Calculated properties

Formula; Space group; Functional; Remark; Magnetic moment [Bohr magnetons per atom]
Y3GeS2; P-3m1; r²SCAN+rVV10; -; 0.0
Li₄ZnSi; P6/mmm; r2SCAN; -; 0.0
VSe2; P63/mmc; rev-vdW-DF2; the magnetic order is undecided; 0.0
ordered Ge₀.₇₅Si₀.₂₅; P4̄m2; HSE06; -; 0.0
Pb₉TiO₁₁; P4; HSE06+D3; -; 0.0
K2MgTe2; Ibam; r²SCAN+rVV10; -; 0.0
Ba₃Nb₄O₁₂; P4/mmm; r2SCAN; -; 0.0
La₅Pt₂O₁₂; C2/m; r²SCAN+rVV10; the magnetic order is undecided; 0.1
LiAs; P21/c; r²SCAN+rVV10; -; 0.0
Li₂TeCl₆; P321; r²SCAN+rVV10; -; 0.0
Sb(BF4)F4; P21/c; r2SCAN; -; 0.0
K4CdCl6; R-3c; r²SCAN+rVV10; -; 0.0
Sr7W16AsO48; P1; r²SCAN+U; -; 0.2
AuIn₃O₆; P1̄; HSE06; -; 0.0
Cu3InSb2; Cmcm; r²SCAN+rVV10; -; 0.0
MnSeO3; Pnma; r²SCANh; -; 0.0
Y₂CuSb₄; P4̄m2; r2SCAN; -; 0.0
Ba3SrNb2O9; P63/m; HSE06; -; 0.0
CdSnN2; Pmc21; r2SCAN; -; 0.0
NbCoSn; F4̄3m; r²SCAN+rVV10; -; 0.0
CaPtZn; Cmcm; r2SCAN; -; 0.0
Ag₃Sn₃Ge₂P₆; I4̄3m; r2SCAN; -; 0.0
FeNiSi; Pnma; PBEsol; -; 0.5
Ga₂Al₂TiO₈; C2/m; r2SCAN; -; 0.0